First-principles data

Formula; Space group; System; Functional; Remark; Result
MgPtPd4; Cmmm; -; DFT-PBEsol; -; volume 15 Å³/atom
Au4MnHf; P4/mmm; -; DFT (r2SCAN); -; "density of states within about 0.2 eV of the Fermi level 0.352 states/eV per atom; spin polarisation near the Fermi level 19.45 %; largest spin moment on one atom 4.152 μB"
NiCo3Fe3; I4mm; -; DFT-PBEsol; -; net magnetic moment 1.8 μB/atom
Ag4Cu3; I4mm; -; r2SCAN+SOC; doubtful: it includes the strain energy of another functional's geometry; formation energy 0.1 eV/atom
Nb2TiC (10-10); P6_3/mmc; thickness t = 8.0 Å; HISS; doubtful: it includes the strain energy of another functional's geometry; surface energy 2.8 J/m2
Bi3Sb2Te2 (100); C2/m; thickness t = 7.2 Å; DFT-PBEsol; -; surface energy 0.3 J/m2
ZnCd3Mg2Se6; Cm; Va_{Mg}^{×} center (site 2 of 2), 36-atom supercell; DFT (r2SCAN); -; "mean outward shift of the defect site's first shell of neighbours -0.070 Å; largest shift of a host atom 0.110 Å"
Al3CuLa3Si2; P-62m; -; DFT (r2SCAN); -; density of states within about 0.4 eV of the Fermi level 0.441 states/eV per atom
CuAu2Ta; P4/mmm; O_{i}^{×} center, 32-atom supercell; BEEF-vdW; -; density of states within about 0.4 eV of the Fermi level 0.556 states/eV per atom
Rb2TeSe2; Cmc2_1; -; hybrid DFT (HSE06); -; calculated band gap 1.6 eV
A15 PdV3; -; Mn_{Pd} center, 1 in every 8 substituted; DFT (r2SCAN); -; density of states within about 0.4 eV of the Fermi level 1.143 states/eV per atom
In2MgSe4; I-42m; -; LAK; -; "calculated widest gap near the Fermi level 1.922 eV; calculated gap between filled and empty levels 1.922 eV"
brucite-type H2CoO2; -; free-standing 2D crystal, 4-layer; DFT (LDA); -; "density of states within about 0.2 eV of the Fermi level 0.879 states/eV per atom; spin polarisation near the Fermi level -99.99 %; largest spin moment on one atom 2.525 μB"
A15 SnMo3; -; Au_{Mo} center, 1 in every 24 substituted; AM05; doubtful: it includes the strain energy of another functional's geometry; substitution energy 1.7 eV
Zr7Hf2; P-62m; -; hybrid DFT (HSE06); doubtful: it includes the strain energy of another functional's geometry; formation energy 0.0 eV/atom
GaIn3Hf12; P4/mmm; Va_{Hf}^{×} center (site 2 of 5), 32-atom supercell; TM; -; density of states within about 0.4 eV of the Fermi level 0.878 states/eV per atom